Q: What does HSE06 (partly with r²SCAN force constants) + T-matrix and Boltzmann transport give for a gadolinium-on-silicon substitution in 4H-SiC (space group P6₃mc) (polytype 4H, cubic (k) Si site, charge state -1, direction-averaged, carrier scattering of phonons omitted) (remark: the same calculation in r2SCAN missed its lab check on dopants that give free carriers; the defect's scattering is probably a little low; from a small supercell, whose images affect the defect strongly)?
A: The lattice heat conductivity for 1 × 10¹⁷ defects per cubic centimetre at 300 K is 467 W m⁻¹ K⁻¹, the lattice thermal conductivity at 300 K for a defect concentration of 1 × 10¹⁸ cm⁻³ is 437 W m⁻¹ K⁻¹, the lattice thermal conductivity (LTC) with 1 × 10^19 defects/cm^3 at T = 300 K is 319 W m⁻¹ K⁻¹ and the phononic thermal conductivity at 300 K with 1 × 10²⁰ defects per cubic centimeter is 136 W m⁻¹ K⁻¹.